Simulation summary

ZrN (Fm-3m, cubic), uniaxial tension along [111] superimposed on a constant hydrostatic pressure of 4 GPa, other stress components relaxed, stress and strain relative to the hydrostatic state; DFT (r2SCAN) (remark: past the first instability in r2SCAN); minimum eigenvalue of the acoustic tensor at 22.5% tensile strain -8.4 GPa; minimum eigenvalue of the acoustic tensor at 25% tensile strain -34.1 GPa; minimum eigenvalue of the acoustic tensor at 37.5% tensile strain -127.5 GPa